DFT results

2H-WS2, Fe_W; r2SCAN+rVV10 with HSE06 band edges (remark: such peaks were too low in GaN; this method missed its lab check on levels); emission peak if radiative (electron capture at charge 0): 0.75 eV
gaseous Sn(NMe2)3, name: tris(dimethylamido)tin; ωB97M-V//ωB97X-D3(BJ); change in the cation's energy on relaxing from the neutral's geometry: -0.62 eV; change in the anion's energy on relaxing from the neutral's geometry: -0.67 eV